Calculated properties

| Crystal | Case | Method | Remark | Total spin-up minus spin-down population of the Ga atoms [electrons] | Total spin-up minus spin-down population of the Ge atoms [electrons] | Total spin-up minus spin-down population of the S atoms [electrons] |
|---|---|---|---|---|---|---|
| Ge | defect pair of a substitutional gallium impurity and a substitutional sulfur impurity, experimental lattice constants, 0 charge state, S = 1/2, approximate C_3v symmetry | DD-PBE0 on HSE06 geometries | the cell is far too small for this state; sensitive to the k-mesh | 0.01 | 0.94 | 0.05 |